DFT results

Fm-3m Pt(100) on Pm-3m RbHgF3(100) by r²SCAN+rVV10 (remark: this method failed a lab check: work of separation) → separation work 1.68 J/m^2
CaWO<sub>4</sub>(001) (I4<sub>1</sub>/a) on top of Si(100) (Fd-3m) by r²SCAN+rVV10 → separation work 0.995 J/m^2, smallest cross-interface atomic separation 1.77 Å, interfacial dipole shift -1.64 eV
Fm-3m Ir(100) on I41/a BaWO4(112), fit 4 by r²SCAN+rVV10 (remark: this method failed a lab check: work of separation) → separation work 1.21 J/m^2
TiAlN<sub>2</sub>(001) (P4/mmm) [rock salt (100)] on top of LiF(100) (Fm-3m) by r²SCAN+rVV10 (remark: this method failed a lab check: work of separation) → separation work 1.44 J/m^2